Relaxed structures from a DFT study of interstitial Ni at the P core of the 90° Shockley partial in GaP (F-43m)

They can include metastable forms and reference structures, such as a clean host or a free molecule. Learned potentials proposed many of the starting structures, and made any amorphous part.

The defect in the dipole's cell (Ga288NiP288, charge -2), relaxed in r2SCAN:
577
Lattice="18.8726 -18.9398 0.0166 21.1277 18.9398 -0.0294 0 0 15.4207" pbc="T T T"
P 19.662 -16.175 0.041
Ga 21.859 -15.376 0.031
P 15.079 -13.016 0.026
P 21.759 -13.013 0.017
Ga 17.308 -12.224 0.023
P 10.558 -9.864 0.025
P 17.277 -9.856 0.014
Ga 12.8 -9.054 0.006
Ga 19.507 -9.071 0.009
P 19.539 -6.707 0.005
Ga 28.384 -5.957 0.005
Ga 8.264 -5.877 0.022
Ga 15.095 -5.9 0.003
P 28.452 -3.595 -0.006
P 34.842 -3.645 0.011
P 8.177 -3.516 0.022
Ga 3.665 -2.759 0.034
Ga 17.487 -2.753 -0.003
P 17.823 -0.404 -0.004
P 36.786 -0.421 0.01
P 34.107 2.701 0.03
P 20.327 2.764 -0.011
Ga 29.433 3.423 -0.01
Ga 16.004 3.615 -0.007
Ga 36.323 3.555 0.019
P 29.439 5.834 0.001
P 22.681 5.924 -0.009
P 16.074 5.958 -0.005
Ga 18.279 6.731 -0.007
Ga 24.923 6.703 -0.006
Ga 31.682 6.676 -0.001
P 18.294 9.082 0.001
P 24.955 9.07 -0.002
Ga 13.878 9.828 0.009
Ga 20.506 9.869 -0.003
Ga 27.192 9.865 0.008
P 13.851 12.171 0.041
P 20.467 12.226 0.004
P 27.165 12.234 -0.001
Ga 16.053 12.954 0
Ga 22.682 13.017 0.001
P 22.578 15.375 0.005
Ga 18.135 16.15 0.006
P 3.344 -0.402 0.102
Ga 1.112 0.402 0.072
Ga 7.599 0.39 0.057
Ga 30.686 -2.897 0.188
Ga 13.387 0.591 0.232
P 31.326 -0.635 0.792
Ga 11.166 0.586 1.295
P 33.362 -0.61 1.742
P 11.77 -3.428 1.793
P 27.667 -0.461 1.801
Ga 23.389 0.404 1.845
P 10.556 2.831 1.826
P 18.433 -13.013 1.949
P 25.047 -12.983 1.917
Ga 20.649 -12.226 1.942
P 13.908 -9.87 1.941
P 20.613 -9.864 1.934
P 27.22 -9.863 1.91
Ga 16.151 -9.072 1.943
Ga 22.827 -9.07 1.929
Ga 29.442 -9.142 1.919
P 29.433 -6.812 1.921
P 16.19 -6.697 1.943
P 22.853 -6.712 1.922
P 9.45 -6.633 1.944
Ga 18.436 -5.915 1.933
Ga 25.071 -5.937 1.914
Ga 11.708 -5.816 1.879
P 25.158 -3.576 1.9
P 18.559 -3.548 1.934
Ga 27.377 -2.823 1.902
Ga 14.119 -2.696 1.905
Ga 20.806 -2.748 1.915
P 21.126 -0.394 1.9
Ga 16.828 0.402 1.948
P 4.084 2.761 1.94
P 17.039 2.766 1.922
P 23.695 2.757 1.894
Ga 32.846 3.413 1.935
Ga 25.986 3.513 1.89
Ga 6.25 3.61 1.899
Ga 19.252 3.563 1.921
Ga 12.718 3.673 1.894
P 32.794 5.828 1.924
P 19.358 5.925 1.923
P 26.058 5.89 1.909
P 12.767 5.999 1.918
Ga 8.373 6.74 1.873
Ga 14.981 6.725 1.923
Ga 21.581 6.718 1.922
Ga 28.319 6.659 1.936
P 14.985 9.064 1.935
P 21.612 9.08 1.928
P 28.337 9.057 1.927
Ga 17.187 9.856 1.933
Ga 23.84 9.871 1.928
P 17.146 12.205 1.943
P 23.813 12.236 1.932
Ga 19.345 13.005 1.933
Ga 26.042 13.042 1.933
P 19.237 15.361 1.938
Ga 21.429 16.167 1.93
P 21.135 18.529 1.941
P 16.34 -16.174 1.969
Ga 18.551 -15.373 1.965
Ga 13.913 -12.261 1.951
Ga 9.441 -9.031 1.954
Ga 31.635 -6.07 2.022
P 4.831 -3.533 1.967
Ga 33.769 -2.933 1.963
Ga 7.062 -2.687 1.992
P 14.634 -0.381 1.976
Ga 4.474 0.406 2.01
Ga 37.78 0.404 1.95
P 30.481 2.649 2.004
P 31.601 -3.745 2.133
P 6.756 -0.33 2.115
Ga 29.828 0.353 2.278
P 11.317 -0.349 3.523
Ga 26.605 0.36 3.719
Ga 26.115 -9.116 3.842
P 26.11 -6.778 3.842
P 12.811 -6.633 3.839
Ga 28.332 -6.096 3.845
Ga 21.765 -5.919 3.847
P 28.318 -3.78 3.814
P 21.879 -3.558 3.837
Ga 24.105 -2.769 3.823
Ga 10.755 -2.642 3.773
P 24.383 -0.412 3.8
P 36.628 -0.415 3.815
Ga 34.334 0.369 3.821
P 27.077 2.702 3.841
P 13.742 2.768 3.812
P 20.346 2.763 3.841
P 7.29 2.885 3.846
Ga 15.948 3.553 3.843
Ga 22.593 3.555 3.828
Ga 9.484 3.655 3.773
P 22.698 5.923 3.841
P 9.471 5.992 3.793
Ga 11.675 6.744 3.844
Ga 24.944 6.705 3.84
P 11.667 9.074 3.847
P 24.979 9.082 3.847
P 19.658 -16.179 3.891
Ga 21.86 -15.382 3.885
P 15.07 -13.027 3.876
P 21.749 -13.024 3.87
Ga 17.302 -12.234 3.873
Ga 23.951 -12.232 3.858
P 10.559 -9.869 3.876
P 17.276 -9.866 3.866
P 23.907 -9.881 3.854
Ga 19.505 -9.079 3.86
Ga 12.793 -9.029 3.861
P 19.54 -6.715 3.855
Ga 15.077 -5.873 3.868
Ga 8.338 -5.776 3.879
P 34.828 -3.613 3.924
P 15.173 -3.502 3.874
P 8.361 -3.363 3.885
Ga 3.635 -2.766 3.883
Ga 17.463 -2.737 3.86
P 3.309 -0.407 3.885
P 17.818 -0.388 3.909
Ga 1.076 0.397 3.882
Ga 13.527 0.389 3.886
Ga 20.071 0.405 3.857
P 34.057 2.728 3.853
Ga 29.407 3.473 3.929
Ga 36.3 3.544 3.851
P 16.043 5.915 3.854
P 29.426 5.862 3.892
Ga 18.254 6.707 3.851
Ga 31.684 6.67 3.858
P 18.279 9.065 3.861
Ga 13.889 9.801 3.875
Ga 20.491 9.862 3.856
Ga 27.222 9.891 3.853
P 13.87 12.127 3.912
P 20.452 12.221 3.864
P 27.223 12.282 3.852
Ga 16.044 12.975 3.882
Ga 22.666 13.012 3.856
P 22.554 15.37 3.859
Ga 18.117 16.167 3.861
Ga 30.444 -2.936 4.035
Ga 7.742 0.58 4.112
P 29.846 -0.624 4.463
Ga 9.957 0.579 5.172
P 27.815 -0.629 5.471
Ga 27.328 -2.935 5.728
Ga 23.376 0.408 5.748
P 10.528 2.825 5.685
Ga 12.727 3.583 5.748
Ga 8.374 6.728 5.736
P 16.305 -16.179 5.813
Ga 18.526 -15.388 5.812
P 18.421 -13.023 5.804
P 25.042 -12.986 5.798
Ga 13.948 -12.22 5.805
Ga 20.638 -12.237 5.798
P 20.602 -9.874 5.79
P 27.217 -9.871 5.769
P 13.926 -9.843 5.786
Ga 16.166 -9.062 5.792
Ga 22.815 -9.084 5.779
Ga 29.433 -9.125 5.79
Ga 9.443 -9.036 5.805
P 29.419 -6.797 5.793
P 16.203 -6.696 5.783
P 22.834 -6.728 5.776
P 9.45 -6.639 5.804
Ga 25.051 -5.969 5.77
Ga 31.627 -6.043 5.839
Ga 18.446 -5.915 5.782
Ga 11.706 -5.818 5.785
P 4.806 -3.559 5.798
P 18.573 -3.554 5.775
P 25.112 -3.616 5.755
P 11.758 -3.427 5.782
Ga 20.819 -2.755 5.769
Ga 33.688 -2.784 5.83
Ga 7.022 -2.701 5.793
Ga 14.078 -2.675 5.824
P 21.143 -0.402 5.773
P 33.4 -0.425 5.774
Ga 4.304 0.394 5.838
Ga 16.675 0.408 5.829
Ga 37.71 0.392 5.779
P 4.073 2.763 5.799
P 17.017 2.762 5.775
P 23.681 2.762 5.762
Ga 25.958 3.531 5.752
Ga 32.927 3.531 5.817
Ga 6.249 3.607 5.795
Ga 19.244 3.551 5.763
P 12.755 5.937 5.761
P 19.355 5.916 5.774
P 26.051 5.904 5.773
P 32.845 5.906 5.786
Ga 14.963 6.706 5.786
Ga 21.58 6.709 5.767
Ga 28.307 6.688 5.808
P 14.976 9.053 5.808
P 21.61 9.072 5.777
P 28.333 9.074 5.789
Ga 17.178 9.854 5.791
Ga 23.838 9.86 5.773
P 17.139 12.206 5.809
P 23.804 12.223 5.777
Ga 19.334 13.019 5.79
Ga 26.031 13.023 5.773
P 19.224 15.378 5.797
Ga 21.42 16.178 5.786
P 21.116 18.54 5.774
P 31.575 -3.721 5.894
P 6.491 -0.386 5.866
P 14.382 -0.322 5.942
P 30.677 2.721 5.851
Ga 31.175 0.407 6.045
P 9.802 -0.374 7.377
Ga 10.403 -2.667 7.622
P 24.527 -0.417 7.61
Ga 26.851 0.343 7.554
Ga 9.499 3.63 7.627
P 19.646 -16.181 7.741
Ga 21.846 -15.385 7.736
P 15.077 -13.016 7.736
P 21.747 -13.023 7.726
Ga 17.305 -12.226 7.734
Ga 23.941 -12.203 7.714
P 10.561 -9.863 7.736
P 17.276 -9.857 7.725
P 23.906 -9.859 7.71
Ga 12.803 -9.052 7.718
Ga 19.505 -9.073 7.719
Ga 26.119 -9.099 7.696
P 26.119 -6.759 7.701
P 12.84 -6.672 7.693
P 19.539 -6.708 7.715
Ga 28.33 -6.021 7.714
Ga 8.266 -5.878 7.732
Ga 15.098 -5.899 7.713
Ga 21.766 -5.918 7.707
P 28.344 -3.695 7.688
P 21.884 -3.554 7.7
P 8.179 -3.518 7.732
P 15.223 -3.538 7.706
Ga 3.658 -2.757 7.737
Ga 17.492 -2.754 7.706
Ga 24.117 -2.763 7.686
P 17.828 -0.404 7.704
P 36.68 -0.405 7.723
Ga 20.06 0.403 7.685
P 27.107 2.703 7.657
P 34.08 2.718 7.732
P 7.34 2.775 7.701
P 20.324 2.76 7.692
P 13.815 2.89 7.701
Ga 36.297 3.55 7.723
Ga 16.005 3.616 7.705
Ga 22.563 3.559 7.679
P 29.44 5.844 7.727
P 22.682 5.921 7.697
P 9.467 5.971 7.66
P 16.074 5.957 7.712
Ga 11.676 6.722 7.686
Ga 18.279 6.732 7.703
Ga 24.925 6.701 7.696
Ga 31.689 6.676 7.722
P 11.668 9.058 7.694
P 18.294 9.083 7.713
P 24.957 9.069 7.704
Ga 13.872 9.844 7.733
Ga 20.504 9.874 7.705
Ga 27.193 9.864 7.713
P 20.463 12.232 7.711
P 27.166 12.233 7.708
Ga 16.018 13.013 7.726
Ga 22.677 13.021 7.707
P 22.571 15.379 7.707
Ga 18.087 16.177 7.721
P 34.782 -3.578 7.761
Ga 30.52 -2.903 7.812
P 3.315 -0.402 7.794
Ga 34.398 0.329 7.808
Ga 1.068 0.394 7.75
Ga 7.601 0.39 7.767
Ga 29.424 3.434 7.759
P 13.833 12.188 7.773
Ga 13.387 0.593 7.943
P 30.945 -0.685 8.008
Ga 11.166 0.588 9.007
P 11.771 -3.428 9.503
P 10.557 2.833 9.538
P 25.046 -12.982 9.627
P 20.609 -9.869 9.646
P 27.221 -9.858 9.621
Ga 22.821 -9.078 9.641
Ga 29.443 -9.122 9.635
P 29.43 -6.792 9.636
P 22.841 -6.722 9.636
Ga 25.057 -5.953 9.628
Ga 18.441 -5.911 9.644
Ga 11.71 -5.815 9.589
P 25.132 -3.598 9.621
P 18.565 -3.546 9.645
Ga 27.346 -2.86 9.612
Ga 14.121 -2.696 9.614
Ga 20.813 -2.749 9.627
P 27.633 -0.515 9.567
P 21.135 -0.397 9.608
Ga 23.404 0.393 9.553
Ga 37.768 0.397 9.643
P 4.079 2.761 9.645
P 17.04 2.763 9.631
P 23.667 2.752 9.594
Ga 25.936 3.514 9.579
Ga 6.246 3.61 9.607
Ga 19.253 3.561 9.627
Ga 12.718 3.676 9.607
P 19.36 5.922 9.63
P 26.052 5.892 9.615
P 32.827 5.854 9.643
P 12.767 6.003 9.631
Ga 8.373 6.745 9.584
Ga 14.979 6.733 9.637
Ga 21.581 6.718 9.627
Ga 28.311 6.676 9.641
P 21.614 9.081 9.633
P 28.335 9.067 9.641
Ga 17.183 9.868 9.638
Ga 23.84 9.874 9.632
P 17.14 12.218 9.642
P 23.812 12.239 9.636
Ga 19.338 13.017 9.638
Ga 26.041 13.044 9.639
P 19.229 15.37 9.635
Ga 21.421 16.17 9.631
P 21.13 18.531 9.636
P 16.328 -16.175 9.672
Ga 18.537 -15.379 9.669
P 18.432 -13.016 9.659
Ga 13.933 -12.24 9.666
Ga 20.645 -12.23 9.652
P 13.919 -9.854 9.653
Ga 16.16 -9.062 9.655
Ga 9.444 -9.031 9.665
P 16.195 -6.69 9.654
P 9.451 -6.633 9.655
Ga 31.61 -5.956 9.731
P 4.829 -3.531 9.671
Ga 7.06 -2.685 9.699
Ga 33.714 -2.695 9.693
P 14.635 -0.381 9.685
P 33.316 -0.403 9.734
Ga 29.851 0.275 9.709
Ga 4.46 0.405 9.704
Ga 16.83 0.399 9.655
P 30.581 2.686 9.712
Ga 32.901 3.445 9.671
P 14.982 9.075 9.651
P 31.556 -3.618 9.796
P 6.747 -0.329 9.819
P 11.318 -0.349 11.233
Ga 26.601 0.365 11.449
P 28.327 -3.744 11.544
Ga 24.107 -2.77 11.547
Ga 10.755 -2.642 11.483
P 24.379 -0.412 11.524
Ga 34.554 0.367 11.493
P 26.999 2.721 11.532
P 13.745 2.768 11.521
Ga 22.582 3.557 11.536
Ga 29.27 3.558 11.517
Ga 9.483 3.66 11.483
P 22.694 5.924 11.548
P 9.473 5.999 11.505
Ga 24.937 6.712 11.544
P 19.656 -16.177 11.596
Ga 21.858 -15.381 11.592
P 15.091 -13.012 11.59
P 21.751 -13.022 11.58
Ga 17.315 -12.223 11.586
Ga 23.954 -12.229 11.568
P 10.561 -9.866 11.591
P 17.284 -9.858 11.578
P 23.912 -9.876 11.566
Ga 19.51 -9.074 11.573
Ga 26.12 -9.106 11.553
Ga 12.796 -9.026 11.572
P 26.118 -6.767 11.556
P 19.543 -6.711 11.569
P 12.812 -6.631 11.55
Ga 28.339 -6.063 11.559
Ga 15.078 -5.872 11.579
Ga 21.767 -5.917 11.562
Ga 8.338 -5.774 11.588
P 21.88 -3.557 11.556
P 34.837 -3.591 11.576
P 15.174 -3.501 11.585
P 8.36 -3.36 11.593
Ga 3.635 -2.765 11.588
Ga 17.464 -2.737 11.57
P 3.316 -0.405 11.588
P 17.818 -0.389 11.617
P 36.797 -0.405 11.611
Ga 1.086 0.4 11.577
Ga 13.528 0.389 11.595
Ga 20.071 0.404 11.563
Ni 30.271 1.46 11.635
P 34.114 2.73 11.59
P 20.34 2.762 11.551
P 7.288 2.888 11.556
Ga 15.951 3.552 11.553
Ga 36.32 3.559 11.572
P 16.046 5.913 11.561
P 29.431 5.893 11.609
Ga 18.257 6.705 11.556
Ga 31.713 6.672 11.57
Ga 11.677 6.755 11.556
P 11.669 9.088 11.559
P 18.282 9.063 11.56
P 24.976 9.088 11.555
Ga 13.882 9.843 11.58
Ga 20.494 9.862 11.561
Ga 27.218 9.898 11.564
P 13.861 12.18 11.605
P 20.455 12.22 11.563
P 27.22 12.288 11.561
Ga 16.046 13.005 11.574
Ga 22.668 13.013 11.562
P 22.555 15.371 11.56
Ga 18.136 16.177 11.573
Ga 30.438 -2.836 11.739
Ga 7.736 0.582 11.817
P 29.877 -0.554 12.47
Ga 9.953 0.579 12.878
P 27.773 -0.597 13.246
P 10.527 2.825 13.393
Ga 8.378 6.739 13.447
P 16.334 -16.174 13.537
Ga 18.545 -15.378 13.53
P 18.434 -13.014 13.517
P 25.046 -12.979 13.509
Ga 13.953 -12.221 13.512
Ga 20.649 -12.229 13.51
P 20.61 -9.867 13.503
P 27.226 -9.856 13.48
P 13.927 -9.843 13.498
Ga 16.167 -9.061 13.503
Ga 22.823 -9.076 13.491
Ga 29.441 -9.104 13.502
Ga 9.442 -9.033 13.516
P 29.437 -6.769 13.504
P 16.202 -6.695 13.495
P 22.843 -6.721 13.491
P 9.448 -6.636 13.515
Ga 25.061 -5.96 13.484
Ga 31.639 -5.997 13.547
Ga 18.445 -5.914 13.494
Ga 11.705 -5.818 13.496
P 4.804 -3.557 13.508
P 18.569 -3.553 13.487
P 25.128 -3.61 13.482
P 11.757 -3.426 13.492
Ga 27.34 -2.905 13.46
Ga 20.813 -2.754 13.482
Ga 33.764 -2.811 13.506
Ga 7.021 -2.7 13.503
Ga 14.078 -2.675 13.534
P 33.54 -0.457 13.45
P 21.129 -0.401 13.486
Ga 4.304 0.397 13.548
Ga 16.675 0.408 13.538
Ga 23.356 0.412 13.457
Ga 37.851 0.41 13.512
P 4.072 2.766 13.508
P 17.02 2.761 13.486
P 23.661 2.765 13.475
Ga 32.964 3.514 13.515
Ga 6.249 3.612 13.505
Ga 12.727 3.582 13.456
Ga 19.246 3.551 13.477
Ga 25.925 3.552 13.462
P 12.756 5.936 13.467
P 19.355 5.916 13.483
P 26.039 5.918 13.482
P 32.852 5.896 13.504
Ga 14.963 6.709 13.488
Ga 21.58 6.709 13.478
Ga 28.295 6.697 13.526
P 14.978 9.058 13.501
P 21.61 9.072 13.486
P 28.329 9.081 13.5
Ga 17.185 9.846 13.489
Ga 23.837 9.86 13.485
P 17.153 12.194 13.49
P 23.804 12.224 13.487
Ga 19.349 13.008 13.497
Ga 26.029 13.025 13.484
P 19.249 15.363 13.498
Ga 21.442 16.173 13.499
P 21.211 18.541 13.514
P 31.609 -3.655 13.597
P 6.491 -0.384 13.575
P 30.769 2.589 13.583
P 14.382 -0.323 13.652
Ga 31.399 0.33 14.016
P 9.8 -0.373 15.085
Ga 26.795 0.377 15.25
Ga 10.401 -2.666 15.332
P 24.497 -0.407 15.327
P 27.101 2.724 15.347
Ga 9.498 3.629 15.336
Ga 23.953 -12.188 15.425
P 23.926 -9.838 15.42
Ga 26.142 -9.068 15.408
P 12.837 -6.674 15.404
P 26.163 -6.716 15.412
Ga 21.767 -5.916 15.418
P 21.882 -3.551 15.412
P 15.219 -3.539 15.417
Ga 24.112 -2.756 15.397
Ga 34.566 0.345 15.364
Ga 20.052 0.407 15.398
P 7.339 2.775 15.411
P 13.815 2.889 15.41
Ga 22.569 3.562 15.403
P 9.467 5.97 15.368
Ga 11.677 6.717 15.392
P 11.671 9.053 15.399
